Crystal & Space group & Method & Remark & Total magnetic moment per atom [μB per atom] \\
\hline
RbTe & Pbam & r²SCAN+rVV10 & - & 0.00 \\
BiVO4 & P321 & DFT-PBE & - & 0.00 \\
trigonal AlBe2FeO4 & No. 164 & r²SCAN+U & the magnetic order is undecided & 0.38 \\
PbMg(CO3)2 & R-3 & r²SCANh & - & 0.00 \\
cubic AuBr6Cs2Lu & No. 225 & DFT-HSE06 & - & 0.00 \\
tetragonal FeKLaO4 & No. 129 & r²SCAN+U & - & 0.00 \\
Al2(BO3)F3 & R32 & DFT-r2SCAN & - & 0.00 \\
monoclinic Cd3Se2Te2Zn & No. 7 & DFT-r2SCAN & - & 0.00 \\